Relaxed structures from a DFT study of interstitial C near the interface of SiO2 on 4H-SiC(1-100)

They can include metastable forms and reference structures, such as a clean host or a free molecule. Learned potentials proposed many of the starting structures, and made any amorphous part.

A periodic cell (C81H4O69Si112), relaxed in r2SCAN:
266
Lattice="12.3112 0 0 0 10.0772 0 -0.1149 0.7693 25.09" pbc="T T T"
Si 7.548 5.131 0.161
Si 4.49 5.28 0.2
C 1.455 7.185 0.211
C 4.578 7.19 0.19
H 3.009 10.033 0.183
Si 1.441 5.295 0.3
C 7.506 7.006 0.302
C 10.734 7.016 0.31
Si 10.695 5.133 0.368
Si 2.989 2.787 1.126
C 6.024 4.552 1.053
C 9.091 4.563 1.135
Si 3.013 7.766 1.13
Si 9.188 7.869 1.058
Si 6.047 2.682 1.158
Si 9.143 2.707 1.223
Si 12.258 2.655 1.157
C 12.264 4.541 1.169
C 2.989 4.68 1.19
Si 6.073 7.777 1.187
Si 12.249 7.761 1.174
C 3.008 9.633 1.207
C 12.196 9.641 1.202
C 6.134 9.658 1.198
C 9.165 9.73 1.241
Si 1.463 0.198 2.048
Si 4.55 0.207 2.047
C 1.49 2.091 2.031
C 4.504 2.1 2.021
Si 7.632 0.215 2.126
Si 10.697 0.218 2.125
C 7.592 2.104 2.079
C 10.711 2.11 2.079
Si 6.072 5.22 2.891
Si 9.141 5.248 2.907
Si 12.248 5.21 2.948
C 3.013 7.145 2.925
C 6.079 7.119 2.933
C 9.182 7.144 2.882
C 12.254 7.111 2.936
Si 3.005 5.257 2.954
Si 1.477 2.714 3.821
Si 4.532 2.714 3.811
Si 7.619 2.724 3.837
Si 10.708 2.725 3.841
C 1.474 4.603 3.846
C 4.545 4.603 3.813
C 7.613 4.612 3.808
C 10.69 4.611 3.815
Si 7.645 7.746 3.807
Si 10.706 7.746 3.817
Si 1.475 7.755 3.829
Si 4.549 7.757 3.826
C 1.466 9.644 3.831
C 4.556 9.646 3.828
C 7.634 9.635 3.869
C 10.71 9.636 3.869
Si 3.01 0.192 4.715
Si 6.09 0.194 4.725
Si 9.174 0.193 4.746
Si 12.249 0.195 4.736
C 3.005 2.087 4.711
C 6.079 2.09 4.699
C 9.168 2.092 4.723
C 12.247 2.093 4.717
Si 1.473 5.233 5.622
Si 4.555 5.232 5.594
Si 7.631 5.238 5.591
Si 10.705 5.239 5.596
C 1.48 7.128 5.614
C 4.557 7.128 5.602
C 7.647 7.128 5.591
C 10.715 7.128 5.602
Si 3.009 2.711 6.482
Si 6.094 2.712 6.468
Si 9.18 2.715 6.499
Si 12.245 2.716 6.492
C 3.02 4.601 6.503
C 6.091 4.6 6.471
C 9.176 4.604 6.487
C 12.236 4.605 6.502
Si 3.023 7.748 6.501
Si 6.107 7.751 6.48
Si 9.182 7.752 6.495
Si 12.248 7.75 6.505
C 3.014 9.637 6.495
C 6.101 9.639 6.495
C 9.186 9.641 6.516
C 12.253 9.639 6.51
C 4.558 2.084 7.336
C 1.464 2.087 7.369
C 7.635 2.086 7.361
C 10.721 2.095 7.406
Si 1.476 10.269 7.39
Si 4.559 10.265 7.368
Si 7.644 10.269 7.384
Si 10.724 10.274 7.409
Si 6.099 5.229 8.241
Si 3.028 5.227 8.291
Si 9.185 5.234 8.268
Si 12.237 5.232 8.287
C 3.035 7.122 8.285
C 6.123 7.122 8.252
C 9.19 7.128 8.275
C 12.249 7.125 8.293
Si 1.461 2.703 9.139
Si 4.569 2.708 9.09
Si 7.641 2.711 9.13
C 7.633 4.599 9.104
C 4.573 9.62 9.136
Si 10.728 2.718 9.196
C 1.465 4.593 9.158
C 4.585 4.597 9.175
C 10.706 4.61 9.217
Si 1.488 7.748 9.165
Si 4.6 7.736 9.153
Si 7.655 7.752 9.161
Si 10.709 7.753 9.193
C 1.477 9.634 9.17
C 7.659 9.637 9.158
C 10.735 9.642 9.19
C 3.027 2.051 9.923
C 6.088 2.072 9.967
C 9.174 2.081 10.03
Si 3.037 10.23 10.021
Si 6.108 10.265 10.008
C -0.038 2.103 10.124
Si -0.044 10.276 10.102
Si 9.196 10.275 10.062
Si 1.467 5.239 10.926
Si 7.633 5.236 10.851
C 1.501 7.13 10.943
C 4.649 7.115 10.941
C 7.666 7.135 10.948
Si 4.632 5.221 10.989
Si 10.704 5.26 11.024
C 10.697 7.153 11.003
Si 3.017 2.7 11.621
Si 6.053 2.676 11.719
Si 9.194 2.684 11.802
C 3.018 4.589 11.753
C 9.111 4.56 11.775
Si 3.094 7.699 11.785
Si -0.044 7.769 11.82
Si 6.16 7.8 11.847
C 3.058 9.57 11.806
C 6.124 9.674 11.777
Si -0.031 2.757 11.945
C 6.195 4.549 11.865
C 12.252 4.653 11.936
Si 9.163 7.817 11.887
C -0.032 9.631 11.903
C 9.207 9.694 11.856
C 4.501 2.089 12.589
C 7.588 2.112 12.639
C 1.598 2.05 12.669
C 10.717 2.089 12.732
Si 1.559 10.221 12.712
Si 4.577 10.276 12.662
Si 7.634 10.323 12.691
Si 10.75 10.293 12.813
O 8.695 4.94 13.148
O 3.267 6.928 13.242
O 12.233 7.112 13.324
Si 7.154 4.444 13.522
Si 2.982 5.334 13.46
O 6.375 7.491 13.477
O 8.968 7.557 13.52
Si 0.075 5.514 13.617
H 10.643 2.483 13.755
O 7.297 2.833 13.892
O 2.12 2.525 13.967
Si 3.767 2.774 14.124
H 4.612 9.823 14.068
O 1.554 5.245 14.203
O 1.741 9.716 14.246
O 7.599 9.711 14.208
O 4.008 4.402 14.323
Si 7.652 8.08 14.354
O 10.831 9.834 14.391
O 11.373 5.105 14.8
O 6.686 5.125 14.872
O 4.239 2.061 15.47
Si 1.786 8.983 15.686
O 2.814 7.719 15.769
O 7.669 7.789 15.949
Si 11.209 9.384 15.907
O 0.261 8.5 15.967
Si 11.364 4.647 16.348
O 11.094 3.048 16.366
Si 6.148 5.153 16.387
O 5.127 6.411 16.424
O 9.992 8.609 16.601
Si 4.051 7.53 16.814
O 2.306 10.068 16.789
O 11.521 0.569 16.858
Si 4.233 2.83 16.894
O 5.519 3.776 16.952
O 2.987 3.854 17.02
O 4.676 9.042 17.039
O 0.475 4.9 17.122
O 10.149 5.37 17.104
O 7.449 5.244 17.294
Si 8.551 8.285 17.255
Si 11.748 2.024 17.434
O 0.994 2.392 17.673
Si 3.645 10.143 17.715
Si 1.581 3.902 17.792
O 4.201 1.577 17.922
Si 8.835 5.471 18.038
O 7.853 9.559 18.023
O 3.408 7.101 18.243
O 8.741 7.084 18.364
O 11.083 2.254 18.885
O 8.927 4.306 19.176
O 3.335 9.577 19.206
O 1.915 4.302 19.32
O 9.814 9.798 19.532
Si 8.207 10.131 19.53
Si 3.596 8.012 19.57
O 8.011 1.7 19.787
O -0.08 8.317 19.964
O 5.115 7.829 20.067
Si 8.636 3.165 20.327
Si 11.384 2.214 20.479
Si 11.075 9.373 20.458
O 2.473 7.535 20.606
O 7.312 9.243 20.604
Si 1.3 4.394 20.811
O 11.776 0.692 20.893
O 0.542 5.832 20.922
Si 0.9 7.414 20.934
O 0.245 3.188 20.985
O 9.991 2.729 21.112
Si 6.316 8.027 21.129
O 7.076 6.596 21.268
O 7.815 4.046 21.445
O 10.316 8.61 21.629
O 2.49 4.186 21.922
Si 7.942 5.523 22.136
O 9.492 6.128 22.149
O 0.688 7.978 22.427
O 5.557 8.294 22.547
Si 9.842 7.613 22.734
O 2.959 8.959 23.136
O 8.328 8.015 23.261
Si 2.735 4.527 23.485
Si 1.406 8.8 23.612
Si 4.503 8.889 23.62
O 7.458 5.398 23.691
O 0.747 10.307 23.686
O 4.972 10.459 23.738
O 4.075 5.445 23.767
O 10.452 0.808 23.903
O 7.608 0.905 23.873
O 1.432 5.427 23.886
O 10.833 7.982 23.969
H 10.62 5.427 24.067
C 8.176 8.496 24.48
Si 11.947 1.024 24.569
Si 6.137 1.107 24.584
Si 9.038 1.19 24.628
O 2.834 3.277 24.562
O 12.166 2.647 24.767
O 5.911 2.713 24.768
O 9.06 2.823 24.814

A periodic cell (C81H4O69Si112), relaxed in r2SCAN:
266
Lattice="12.3112 0 0 0 10.0772 0 -0.1149 0.7693 25.09" pbc="T T T"
C 4.62 7.197 0.107
Si 7.655 5.166 0.219
Si 4.535 5.286 0.161
C 1.475 7.189 0.238
H 3.038 10.043 0.168
Si 1.482 5.301 0.311
C 7.746 7.083 0.265
Si 10.756 5.148 0.379
C 10.756 7.036 0.381
Si 6.095 2.701 1.137
Si 3.029 2.793 1.124
C 6.086 4.592 1.051
Si 3.061 7.772 1.1
Si 6.145 7.774 1.069
C 6.166 9.661 1.15
Si 12.298 2.66 1.173
C -0.002 4.543 1.185
C 9.166 4.557 1.165
C 3.041 4.688 1.181
Si 9.231 7.77 1.202
Si 12.286 7.769 1.2
C 3.045 9.641 1.191
C 12.23 9.65 1.203
C 9.197 9.671 1.187
Si 9.196 2.717 1.258
Si 1.502 0.204 2.043
Si 4.593 0.213 2.02
C 1.533 2.097 2.037
C 4.553 2.114 2.009
Si 7.661 0.2 2.09
Si 10.726 0.199 2.113
C 7.634 2.097 2.07
C 10.75 2.093 2.095
Si 6.109 5.233 2.883
Si 9.186 5.231 2.94
Si 3.049 5.264 2.945
C 6.133 7.132 2.869
C 3.056 7.152 2.905
Si 12.288 5.213 2.96
C 9.212 7.128 2.955
C 12.287 7.114 2.956
Si 1.516 2.718 3.823
Si 4.571 2.721 3.803
Si 7.65 2.718 3.835
C 1.517 4.608 3.846
C 4.586 4.611 3.808
C 7.644 4.608 3.81
C 10.733 4.605 3.83
Si 10.75 7.746 3.85
Si 1.519 7.759 3.825
Si 4.596 7.764 3.79
Si 7.659 7.75 3.815
C 1.502 9.646 3.825
C 7.666 9.637 3.848
C 4.594 9.653 3.806
Si 10.746 2.716 3.852
C 10.737 9.633 3.866
Si 3.048 0.196 4.703
Si 6.122 0.199 4.712
Si 9.201 0.194 4.741
Si 12.283 0.196 4.73
C 3.045 2.092 4.706
C 6.112 2.092 4.696
C 9.199 2.092 4.725
C 12.286 2.094 4.721
Si 1.508 5.237 5.622
Si 4.587 5.238 5.588
Si 7.657 5.237 5.594
Si 10.739 5.237 5.609
C 1.513 7.132 5.61
C 4.593 7.135 5.578
C 7.667 7.13 5.593
C 10.746 7.127 5.619
Si 3.042 2.715 6.479
Si 6.122 2.714 6.466
Si 9.206 2.716 6.5
Si 12.277 2.717 6.494
C 3.052 4.605 6.5
C 6.118 4.602 6.471
C 9.203 4.606 6.49
C 12.27 4.607 6.506
Si -0.03 7.753 6.509
Si 3.057 7.752 6.49
Si 6.131 7.755 6.477
Si 9.205 7.754 6.498
C -0.031 9.64 6.504
C 3.045 9.641 6.484
C 6.129 9.643 6.485
C 9.21 9.642 6.51
C 4.587 2.087 7.334
C 1.496 2.089 7.367
C 7.661 2.09 7.361
C 10.748 2.098 7.403
Si 1.506 10.272 7.383
Si 4.587 10.269 7.361
Si 7.668 10.273 7.379
Si 10.749 10.276 7.403
Si 6.12 5.233 8.241
C 6.143 7.125 8.247
Si 3.053 5.231 8.289
Si 9.207 5.237 8.271
Si 12.262 5.235 8.29
C -0.038 7.128 8.294
C 3.059 7.126 8.276
C 9.209 7.13 8.274
Si 1.486 2.706 9.137
Si 4.592 2.712 9.088
Si 7.661 2.715 9.131
C 7.654 4.603 9.105
Si 4.62 7.74 9.148
C 4.594 9.624 9.129
Si 10.749 2.722 9.194
C 1.489 4.596 9.158
C 4.607 4.601 9.174
C 10.726 4.614 9.218
Si 1.512 7.751 9.162
Si 7.673 7.756 9.158
Si 10.73 7.757 9.191
C 1.5 9.638 9.163
C 7.678 9.641 9.152
C 10.755 9.646 9.183
C 3.051 2.054 9.92
C 6.108 2.077 9.967
C 9.194 2.087 10.029
Si 3.058 10.234 10.018
Si 6.127 10.27 10.003
C -0.017 2.106 10.117
Si -0.025 10.279 10.094
Si 9.214 10.28 10.056
Si 1.483 5.242 10.927
Si 7.646 5.241 10.853
C 1.517 7.133 10.94
C 4.664 7.119 10.933
C 7.68 7.139 10.942
Si 4.647 5.226 10.989
Si 10.718 5.265 11.027
C 10.712 7.158 11
Si 3.035 2.706 11.618
Si 6.066 2.68 11.721
Si 9.208 2.69 11.803
C 3.034 4.592 11.751
C 9.121 4.567 11.782
Si 3.11 7.702 11.781
Si -0.03 7.772 11.818
Si 6.172 7.805 11.837
C 3.071 9.573 11.804
C 6.136 9.679 11.77
C 9.22 9.699 11.846
Si -0.017 2.763 11.936
C 6.207 4.554 11.865
C -0.046 4.658 11.937
Si 9.175 7.822 11.882
C -0.021 9.634 11.891
C 4.514 2.093 12.594
C 7.603 2.117 12.639
C 1.61 2.058 12.653
C 10.733 2.094 12.726
Si 1.565 10.232 12.698
Si 4.59 10.28 12.661
Si 7.647 10.329 12.685
Si 10.76 10.298 12.802
O 8.699 4.945 13.155
O 3.289 6.923 13.23
O 12.241 7.114 13.321
Si 7.155 4.449 13.529
Si 2.992 5.335 13.459
O 6.379 7.491 13.464
O 8.973 7.561 13.513
Si 0.082 5.515 13.624
H 10.663 2.485 13.751
O 7.307 2.836 13.892
O 2.12 2.532 13.954
Si 3.766 2.773 14.129
H 4.627 9.822 14.065
O 1.564 5.252 14.203
O 7.607 9.714 14.198
O 1.714 9.755 14.238
O 4.007 4.4 14.331
Si 7.652 8.083 14.342
O 10.819 9.835 14.376
O 11.378 5.1 14.807
O 6.655 5.121 14.873
O 4.207 2.056 15.482
O 2.793 7.745 15.679
Si 1.759 9.002 15.666
O 7.644 7.79 15.932
Si 11.183 9.394 15.898
O 0.237 8.512 15.955
O 11.037 3.069 16.412
Si 11.333 4.662 16.364
Si 6.101 5.148 16.388
O 5.056 6.385 16.435
O 9.96 8.624 16.587
O 11.489 0.586 16.836
Si 3.97 7.512 16.782
O 2.279 10.065 16.788
Si 4.202 2.812 16.915
O 5.487 3.764 16.956
O 4.629 9.002 17.047
O 2.952 3.828 17.068
O 0.446 4.906 17.137
O 10.113 5.407 17.098
Si 8.511 8.32 17.236
O 7.404 5.263 17.289
Si 11.692 2.024 17.462
O 0.934 2.399 17.712
Si 3.614 10.116 17.726
Si 1.537 3.902 17.824
O 4.185 1.547 17.931
O 7.803 9.621 17.947
Si 8.79 5.508 18.026
O 3.175 7.098 18.139
O 8.685 7.121 18.351
O 11.014 2.193 18.914
O 8.876 4.346 19.173
O 3.285 9.542 19.208
O 1.841 4.309 19.357
Si 3.44 7.943 19.502
Si 8.045 10.168 19.49
O 9.63 9.771 19.602
O 7.907 1.75 19.78
O 4.997 7.62 19.832
O 11.879 8.211 20.219
Si 8.556 3.212 20.323
O 7.028 9.278 20.439
Si 11.288 2.183 20.514
O 2.263 7.547 20.524
Si 10.792 9.363 20.652
Si 1.229 4.35 20.851
O 11.592 0.66 20.984
O 0.192 3.12 21.003
O 0.444 5.768 21.015
Si 0.733 7.366 21.02
Si 6.084 8.026 20.979
O 9.906 2.771 21.112
O 6.926 6.668 21.321
O 7.757 4.13 21.444
O 2.444 4.143 21.938
O 9.88 8.851 21.872
Si 7.826 5.6 22.153
O 5.02 8.299 22.173
O 9.318 6.312 22.255
O 0.648 7.92 22.526
Si 9.541 7.767 22.978
O 7.077 8.748 23.243
O 2.878 9.103 23.215
Si 2.743 4.507 23.485
Si 4.452 8.942 23.529
O 7.394 5.478 23.732
Si 1.36 8.817 23.651
O 0.698 10.315 23.674
O 5.015 10.485 23.666
O 4.103 5.405 23.751
O 10.474 0.885 23.891
O 7.666 1.001 23.878
O 1.462 5.43 23.901
C 7.91 8.17 23.926
O 10.727 8.105 24.049
H 10.671 5.497 24.059
Si 6.165 1.126 24.539
Si 11.957 1.055 24.576
Si 9.079 1.265 24.623
O 2.847 3.264 24.569
O -0.11 2.671 24.781
O 5.928 2.734 24.75
O 9.122 2.883 24.836

A periodic cell (C81H4O69Si112, charge +2), relaxed in r2SCAN:
266
Lattice="12.3112 0 0 0 10.0772 0 -0.1149 0.7693 25.09" pbc="T T T"
Si 7.607 5.034 0.191
Si 4.491 5.268 0.18
C 1.456 7.176 0.2
C 4.587 7.183 0.166
H 3.012 10.035 0.175
Si 1.459 5.283 0.297
C 7.611 7.098 0.299
Si 10.731 5.125 0.365
C 10.703 7.019 0.354
C 6.052 4.568 1.038
Si 2.998 2.781 1.112
C 9.127 4.549 1.137
Si 3.007 7.763 1.13
Si 12.275 2.644 1.155
Si 6.069 2.664 1.153
Si 9.159 2.68 1.241
C 12.278 4.534 1.169
C 3.008 4.675 1.184
Si 5.995 7.805 1.21
Si 12.271 7.761 1.179
C 3.015 9.629 1.196
C 12.208 9.636 1.186
C 6.134 9.652 1.193
C 9.171 9.664 1.198
Si 9.268 7.819 1.257
C 1.503 2.086 2.025
C 4.521 2.104 2.006
Si 1.474 0.195 2.051
Si 4.543 0.211 2.055
Si 7.635 0.193 2.128
Si 10.719 0.196 2.12
C 7.609 2.084 2.079
C 10.719 2.087 2.073
Si 6.08 5.21 2.907
Si 9.153 5.208 2.945
C 3.018 7.139 2.915
C 6.095 7.111 2.915
C 9.167 7.109 2.942
C 12.255 7.102 2.932
Si 3.013 5.249 2.955
Si 12.261 5.2 2.957
Si 1.486 2.707 3.825
Si 4.54 2.709 3.817
C 1.484 4.596 3.842
C 4.555 4.598 3.807
C 7.617 4.596 3.809
C 10.702 4.594 3.817
Si 1.482 7.75 3.837
Si 4.543 7.756 3.833
C 1.471 9.637 3.825
C 4.56 9.642 3.822
Si 7.625 2.704 3.854
Si 10.717 2.705 3.852
Si 7.628 7.745 3.851
Si 10.734 7.74 3.856
C 7.641 9.625 3.864
C 10.712 9.624 3.861
Si 3.013 0.187 4.724
Si 6.091 0.189 4.736
Si 12.258 0.188 4.744
C 3.014 2.081 4.705
C 6.083 2.082 4.698
C 9.175 2.081 4.724
C 12.255 2.084 4.713
Si 9.181 0.185 4.76
Si 1.479 5.226 5.63
Si 4.559 5.225 5.604
Si 7.633 5.225 5.612
Si 10.712 5.224 5.615
C 1.483 7.121 5.61
C 4.562 7.121 5.594
C 7.643 7.117 5.602
C 10.717 7.115 5.61
Si 3.014 2.705 6.49
Si 6.097 2.703 6.481
Si 9.184 2.705 6.513
Si 12.25 2.707 6.502
C 3.025 4.594 6.5
C 6.093 4.591 6.472
C 9.179 4.594 6.489
C 12.243 4.596 6.502
Si 3.025 7.742 6.508
Si 6.104 7.745 6.498
Si 9.183 7.745 6.513
Si 12.256 7.744 6.519
C 3.017 9.631 6.492
C 6.104 9.631 6.494
C 9.188 9.631 6.516
C 12.255 9.631 6.507
C 4.561 2.076 7.336
C 1.469 2.079 7.367
C 7.638 2.079 7.362
C 10.725 2.088 7.405
Si 1.479 10.263 7.398
Si 4.561 10.259 7.377
Si 7.646 10.263 7.394
Si 10.727 10.267 7.419
Si 3.03 5.221 8.3
Si 6.099 5.222 8.254
Si 9.187 5.227 8.282
Si 12.24 5.225 8.298
C 3.037 7.116 8.281
C 6.122 7.114 8.255
C 9.19 7.12 8.277
C 12.25 7.118 8.294
Si 1.463 2.697 9.147
Si 4.57 2.702 9.1
Si 7.642 2.705 9.142
C 7.634 4.592 9.106
C 4.574 9.613 9.136
Si 10.73 2.712 9.207
C 1.468 4.587 9.158
C 4.585 4.591 9.176
C 10.707 4.604 9.218
Si 1.491 7.743 9.171
Si 4.599 7.73 9.162
Si 7.654 7.747 9.171
Si 10.711 7.748 9.202
C 1.478 9.629 9.169
C 7.659 9.631 9.158
C 10.736 9.637 9.19
C 3.028 2.045 9.924
C 6.088 2.067 9.969
C 9.175 2.076 10.033
Si 3.038 10.225 10.029
Si 6.108 10.26 10.015
C -0.036 2.098 10.124
Si -0.043 10.272 10.107
Si 9.197 10.271 10.069
Si 1.467 5.234 10.932
Si 7.631 5.232 10.86
C 1.501 7.125 10.941
C 4.647 7.109 10.941
C 7.665 7.13 10.948
Si 4.631 5.216 10.999
Si 10.704 5.256 11.033
C 10.697 7.149 11.004
Si 3.017 2.696 11.627
Si 6.051 2.671 11.728
Si 9.193 2.68 11.81
C 3.017 4.584 11.756
C 9.109 4.556 11.78
Si 3.093 7.694 11.792
Si -0.044 7.768 11.822
Si 6.157 7.795 11.848
C 3.056 9.565 11.807
C 6.122 9.668 11.779
C 6.192 4.545 11.869
C 12.252 4.651 11.937
Si 9.162 7.813 11.891
C -0.034 9.628 11.901
C 9.206 9.69 11.858
Si -0.031 2.755 11.951
C 4.499 2.083 12.593
C 7.587 2.107 12.645
C 1.597 2.046 12.669
C 10.717 2.087 12.733
Si 1.556 10.219 12.712
Si 4.575 10.27 12.668
Si 7.632 10.319 12.698
Si 10.748 10.293 12.816
O 8.691 4.936 13.151
O 3.265 6.921 13.244
O 12.238 7.114 13.323
Si 7.15 4.44 13.533
Si 2.979 5.328 13.468
O 6.369 7.478 13.473
O 8.965 7.549 13.52
Si 0.074 5.516 13.619
H 10.643 2.48 13.757
O 7.293 2.828 13.896
O 2.116 2.52 13.967
Si 3.763 2.766 14.13
H 4.611 9.813 14.071
O 1.549 5.239 14.208
O 1.728 9.712 14.242
O 7.595 9.7 14.21
O 4.005 4.395 14.329
Si 7.644 8.069 14.349
O 10.825 9.84 14.394
O 11.356 5.118 14.793
O 6.679 5.121 14.882
O 4.229 2.049 15.476
Si 1.769 8.983 15.681
O 2.795 7.718 15.764
O 7.652 7.772 15.944
Si 11.195 9.388 15.909
O 0.245 8.505 15.975
O 11.083 3.049 16.342
Si 11.346 4.651 16.335
Si 6.124 5.146 16.392
O 5.1 6.4 16.441
O 9.975 8.61 16.598
Si 4.021 7.52 16.816
O 2.287 10.072 16.783
O 11.491 0.566 16.881
Si 4.218 2.821 16.898
O 2.969 3.841 17.02
O 5.503 3.767 16.961
O 0.455 4.903 17.115
O 10.128 5.36 17.105
O 4.651 9.026 17.069
Si 8.532 8.284 17.235
O 7.418 5.246 17.314
Si 11.722 2.034 17.421
O 0.964 2.396 17.696
Si 3.619 10.144 17.714
Si 1.561 3.905 17.781
O 4.185 1.571 17.933
Si 8.813 5.484 18.026
O 7.823 9.566 17.995
O 3.349 7.091 18.24
O 8.723 7.096 18.365
O 11.032 2.289 18.868
O 8.901 4.345 19.205
O 3.282 9.581 19.209
O 1.89 4.326 19.311
O 9.774 9.805 19.518
Si 8.168 10.15 19.485
Si 3.524 8.015 19.551
O 7.982 1.714 19.775
O 12.176 8.298 19.975
O 5.042 7.817 20.074
Si 8.624 3.169 20.306
Si 11.363 2.238 20.45
Si 11.058 9.408 20.406
O 2.423 7.548 20.622
O 7.263 9.259 20.568
O 11.772 0.711 20.844
Si 1.282 4.395 20.795
O 0.503 5.824 20.946
Si 0.857 7.403 20.938
O 0.221 3.196 20.986
O 9.967 2.729 21.111
Si 6.264 8.05 21.071
O 7.058 6.631 21.263
O 7.808 4.049 21.467
O 10.3 8.706 21.644
O 2.478 4.185 21.907
Si 7.898 5.531 22.093
O 9.432 6.203 22.186
O 0.621 7.957 22.45
O 5.576 8.296 22.549
Si 9.891 7.648 22.682
O 8.229 8.341 23.085
O 2.948 8.938 23.111
Si 2.736 4.516 23.462
Si 1.396 8.79 23.595
Si 4.486 8.893 23.592
O 7.461 5.517 23.683
O 0.751 10.299 23.672
O 4.973 10.457 23.73
O 4.084 5.436 23.753
O 7.632 0.795 23.916
O 10.464 0.831 23.886
O 1.441 5.423 23.884
H 10.654 5.491 24.04
O 10.626 8.092 24.024
C 7.786 8.183 24.178
O 2.847 3.273 24.55
Si 11.967 1.031 24.555
Si 6.141 1.092 24.579
Si 9.062 1.206 24.614
O 5.966 2.703 24.753
O 12.175 2.651 24.759
O 9.035 2.823 24.814
